First-principles data

| crystal | space group | system | functional | remark | result |
|---|---|---|---|---|---|
| full-Heusler Co2FeAl | - | Cu_Fe, on 1 of 8 sublattice sites | PET-OMat-S (machine-learned potential) | - | ΔE_sub 0.84 eV |
| Au3SnSb2 | Fmmm | - | GGA-PBEsol | - | mean atomic volume 22.6 Å^3/atom |
| Cs2Al2P2S(010) slab | C2/m | 9.9 Å slab | DFT-LDA | doubtful: it includes the strain energy of another functional's geometry | E_surf 0.56 J/m² |
| VPt5Ni6(001) slab | Immm | 11.3 Å slab | HSE06 hybrid DFT | - | work function Φ 5.10 eV |
| Ti3IrCo2 | P4/mmm | - | GGA-PBEsol | - | transverse wave speed c_T in a polycrystalline solid 2.532 km s⁻¹; Debye temperature derived from elastic moduli 358.0 K |
| SiBiTe3 | P-31m | - | rev-vdW-DF2 | - | compression modulus 22 GPa |
| Ba2HfNbO6 | I4/mmm | Se_O, on 1 of 18 sublattice sites | vdW-DF-C09 | - | DOS near E_F (about ±0.4 eV) 0.251 states/eV per atom |
| ordered Hg0.5Zn0.5O(10-10) slab | R-3m | 4.6 Å slab | r2SCAN meta-GGA | - | work function Φ 4.88 eV |
| WAlO4 | Cmmm | Si_O (next to 1 Al and 2 W), 25% Si doping | HISS+SOC | - | DOS near E_F (about ±0.4 eV) 0.139 states/eV per atom |
| BaMg3La2 | P4/mmm | neutral La vacancy, 24-atom cell | HSE06 hybrid DFT | - | DOS near E_F (about ±0.4 eV) 0.869 states/eV per atom |
| YAgS2 | C2 | (100) surface, 10.0 Å film | PET-OMAD-S+D3(BJ) (machine-learned potential) | - | E_surf 0.96 J/m² |
| Hg2SeTe | Pmn21 | - | LAK | doubtful: it includes the strain energy of another functional's geometry | formation energy -0.02 eV per atom |
| IrAu8 | I4/mmm | - | r²SCAN-L | doubtful: it includes the strain energy of another functional's geometry | formation energy 0.15 eV per atom |
| BaCF | C2/m | Si_C, on 1 of 8 sublattice sites | HSE06 hybrid DFT | - | calculated largest eigenvalue gap in the neighborhood of the Fermi level 3.603 eV; calculated HOMO-LUMO energy gap ΔE_HL 3.603 eV |
| RaBiO2I(100) slab | Cmcm | 9.2 Å slab | GGA-PBEsol | - | valence band maximum below the vacuum level 4.49 eV |
| uranium difluoride dioxide | R-3m | two-dimensional (2D) nanosheet, number of layers: 3 | r²SCAN+D3(BJ) | - | calculated band gap E_g 2.74 eV |
| TaMn5 | Cmmm | - | GGA-PBEsol | - | net spin moment 0.64 μB per atom |
| zirconium triselenide | - | Sb_Se (3-fold site) in a sheet, 4.17% Sb doping | GGA-PBEsol | doubtful: the cells may differ in a second way, such as a distortion that only some of them made, so their differences needn't come from the stated change | DOS near E_F (about ±0.4 eV) 0.179 states/eV per atom |
| TiW7 | P-4m2 | Zr_Ti, on 1 of 4 sublattice sites | HSE12s | - | DOS near E_F (about ±0.4 eV) 0.534 states/eV per atom |
| SrCaHgAs2(110) slab | Cmc2_1 | 12.7 Å slab | HSE12s | doubtful: it includes the strain energy of another functional's geometry | E_surf 0.86 J/m² |
| Ca2Mg3Ga | R-3m | - | r2SCAN meta-GGA | - | DOS near E_F (about ±0.4 eV) 0.566 states/eV per atom |
| Au2Ag2SnBi | I4mm | neutral Sn-on-Bi antisite, 30-atom cell, from the pure elements | r2SCAN meta-GGA | - | E_f -0.23 eV |
| Ba2UCu2S5 | C2/m | Cu_S⁰ (site 1 of 3), 30-atom supercell | HSE06 hybrid DFT | - | calculated HOMO-LUMO energy gap ΔE_HL 0.259 eV; total spin magnetic moment of the cell 7 Bohr magnetons; largest atomic spin magnetic moment 2.110 Bohr magnetons |
| Ca2La2Ru | P2/m | Fe_Ru, on 1 of 6 sublattice sites | HSE06 hybrid DFT | doubtful: the cells may differ in a second way, such as a distortion that only some of them made, so their differences needn't come from the stated change | DOS near E_F (about ±0.4 eV) 0.761 states/eV per atom |